Computed values

InGaZnO4 with an amorphous structure, O atom (bonded to 2 In, 1 Ga and 1 Zn; 3.33 Å from the defect) at an O vacancy (charge +2; the missing O was bonded to 3 In and 1 Ga; nearest metals In at 2.2 Å, Ga at 2.4 Å, In at 2.4 Å, In at 2.6 Å and Ga at 3.4 Å); HSE06 on r²SCAN geometries (remark: such values missed their lab check; a learned potential made the glass); electric quadrupole coupling constant C_Q of the O-17 nucleus: -1.80 MHz
amorphous In-Ga-Zn oxide (In:Ga:Zn = 2:1:1), O atom (bonded to 2 Ga; to 1 In and 2 Ga without the defect; 3.49 Å from the defect) at an O vacancy (charge +2; the missing O was bonded to 1 In and 2 Ga; nearest metals In at 2.1 Å, Ga at 2.6 Å, Ga at 2.7 Å, Zn at 3.2 Å and In at 3.3 Å); HSE06 on r²SCAN geometries (remark: such values missed their lab check; a learned potential made the glass); electric quadrupole coupling constant C_Q of the O-17 nucleus: 5.15 MHz
non-crystalline In-Ga oxide of metal composition In:Ga = 1:5, O atom (bonded to 1 In and 2 Ga at 1.83 to 2.10 Å), quenched structure 2, no defects; r2SCAN (remark: such values missed their lab check; a learned potential made the glass; the sign means little, as η is near 1); electric quadrupole coupling constant C_Q of the O-17 nucleus: 4.31 MHz; electric-field-gradient (EFG) asymmetry η: 0.93
amorphous In-Ga-Zn-O (In:Ga:Zn = 1:3:6), O atom (bonded to 1 In, 1 Ga and 2 Zn; 2.92 Å from the defect) at an O vacancy holding one H (charge -1; as H on metal; the missing O was bonded to 1 In, 1 Ga and 2 Zn; nearest metals Ga at 1.9 Å, Zn at 2.0 Å, Zn at 2.3 Å, In at 2.9 Å and Zn at 3.5 Å); LAK on r²SCAN geometries (remark: such values missed their lab check; a learned potential made the glass; it may ionize in a larger cell; metals trap two of the electrons, and in HSE06 such forms are almost never as stable as charge +1); electric quadrupole coupling constant C_Q of the O-17 nucleus: -1.91 MHz
amorphous Ga-Zn oxide (Ga:Zn = 2:1), O atom (of a hydroxyl; neighbours Ga at 1.91 Å (which has 4 O), Ga at 2.02 Å (4 O); H at 0.975 Å; 0.97 Å from the defect) at an O vacancy holding two H (charge +2; as one H on metal and a hydroxyl; the missing O was bonded to 3 Ga; nearest metals Ga at 1.6 Å, Ga at 2.0 Å, Ga at 2.7 Å, Ga at 3.4 Å and Ga at 3.4 Å); LAK on r²SCAN geometries (remark: such values missed their lab check; a learned potential made the glass; includes a lasting rearrangement of the glass); electric quadrupole coupling constant C_Q of the O-17 nucleus: -6.50 MHz; electric-field-gradient (EFG) asymmetry η: 0.56
non-crystalline In-Zn oxide of metal composition In:Zn = 1:3, O atom (bonded to 1 In and 3 Zn at 1.95 to 2.14 Å), quenched structure 2, no defects; r2SCAN (remark: such values missed their lab check; a learned potential made the glass; the sign means little, as η is near 1); electric quadrupole coupling constant C_Q of the O-17 nucleus: -2.01 MHz; electric-field-gradient (EFG) asymmetry η: 0.92
amorphous In-Ga-Zn-O (In:Ga:Zn = 1:1:4), O atom (bonded to 3 Zn; 3.20 Å from the defect) at an O vacancy holding one H (charge +1; as H on metal; the missing O was bonded to 1 In and 3 Zn; nearest metals Zn at 1.7 Å, Zn at 1.9 Å, In at 2.2 Å, Zn at 2.5 Å and Ga at 3.6 Å); r2SCAN (remark: such values missed their lab check; a learned potential made the glass); electric quadrupole coupling constant C_Q of the O-17 nucleus: 4.35 MHz; electric-field-gradient (EFG) asymmetry η: 0.28
amorphous In-Ga-Zn-O (In:Ga:Zn = 4:2:3), O atom (bonded to 3 In and 1 Zn at 2.01 to 2.24 Å), quenched structure 5, no defects; r2SCAN (remark: such values missed their lab check; a learned potential made the glass); electric quadrupole coupling constant C_Q of the O-17 nucleus: 1.98 MHz; electric-field-gradient (EFG) asymmetry η: 0.40
Ga2O3 with an amorphous structure, O atom (bonded to 3 Ga; 3.34 Å from the defect) at interstitial H (charge -1; as a hydroxyl; nearest metals Ga at 2.6 Å, Ga at 2.6 Å, Ga at 2.8 Å, Ga at 2.8 Å and Ga at 2.9 Å); HSE06 on r²SCAN geometries (remark: such values missed their lab check; a learned potential made the glass; metals trap two of the electrons, and in HSE06 such forms are almost never as stable as charge +1); electric quadrupole coupling constant C_Q of the O-17 nucleus: 4.74 MHz
amorphous In-Ga-Zn oxide (In:Ga:Zn = 10:1:1), O atom (bonded to 3 In and 1 Zn at 2.08 to 2.21 Å), defect-free, quenched sample 2; r2SCAN (remark: such values missed their lab check; a learned potential made the glass); electric quadrupole coupling constant C_Q of the O-17 nucleus: 2.78 MHz; electric-field-gradient (EFG) asymmetry η: 0.53
amorphous In-Ga-Zn oxide (In:Ga:Zn = 3:1:2), O atom (bonded to 4 In at 2.10 to 2.29 Å), defect-free, quenched sample 1; r²SCAN with semicore states (remark: such values missed their lab check; a learned potential made the glass); electric quadrupole coupling constant C_Q of the O-17 nucleus: 2.94 MHz
amorphous In-Ga-Zn-O (In:Ga:Zn = 2:3:1), O atom (bonded to 2 In and 1 Ga; 3.16 Å from the defect) at an O vacancy holding one H (charge -1; as H on metal; the missing O was bonded to 1 In and 2 Ga; nearest metals Ga at 2.0 Å, In at 2.1 Å, Ga at 2.2 Å, Ga at 2.6 Å and Ga at 3.4 Å); r2SCAN (remark: such values missed their lab check; a learned potential made the glass; it may ionize in a larger cell; metals trap two of the electrons, and in HSE06 such forms are almost never as stable as charge +1); electric quadrupole coupling constant C_Q of the O-17 nucleus: 4.70 MHz; electric-field-gradient (EFG) asymmetry η: 0.42
amorphous In-Ga-Zn-O (In:Ga:Zn = 2:2:1), O atom (bonded to 3 In; 3.75 Å from the defect) at interstitial H (charge -1; as a hydroxyl; nearest metals Zn at 2.6 Å, In at 2.7 Å, In at 2.8 Å, In at 3.0 Å and Ga at 3.2 Å); HSE06 on r²SCAN geometries (remark: such values missed their lab check; a learned potential made the glass; metals trap two of the electrons, and in HSE06 such forms are almost never as stable as charge +1; includes a lasting rearrangement of the glass); electric quadrupole coupling constant C_Q of the O-17 nucleus: 5.55 MHz
amorphous In-Ga-Zn-O (In:Ga:Zn = 1:1:2), O atom (bonded to 1 Ga and 2 Zn; 3.05 Å from the defect) at an O vacancy holding two H (charge 0; as two H on metals; the missing O was bonded to 2 In and 2 Zn; nearest metals Zn at 1.8 Å, In at 2.2 Å, In at 2.4 Å, Zn at 3.0 Å and Ga at 3.4 Å); HSE06 on r²SCAN geometries (remark: such values missed their lab check; a learned potential made the glass); electric quadrupole coupling constant C_Q of the O-17 nucleus: 3.74 MHz
amorphous In-Ga-Zn-O (In:Ga:Zn = 5:1:3), O atom (bonded to 3 In; 3.94 Å from the defect) at an O vacancy holding one H (charge +1; as H on metal; the missing O was bonded to 3 In and 1 Zn; nearest metals In at 2.0 Å, In at 2.4 Å, In at 2.5 Å, Zn at 2.9 Å and In at 3.4 Å); HSE06 on r²SCAN geometries (remark: such values missed their lab check; a learned potential made the glass; the structure isn't a minimum in HSE06); electric quadrupole coupling constant C_Q of the O-17 nucleus: 3.98 MHz
amorphous In-Ga oxide (In:Ga = 1:1), O atom (bonded to 1 In and 2 Ga; to 2 In and 2 Ga without the defect; 2.22 Å from the defect) at interstitial H (charge -1; as a hydroxyl; nearest metals Ga at 2.4 Å, In at 2.6 Å, In at 2.7 Å, Ga at 2.8 Å and Ga at 2.9 Å); LAK on r²SCAN geometries (remark: such values missed their lab check; a learned potential made the glass; the structure isn't a minimum in HSE06; metals trap two of the electrons, and in HSE06 such forms are almost never as stable as charge +1; includes a lasting rearrangement of the glass); electric quadrupole coupling constant C_Q of the O-17 nucleus: -2.21 MHz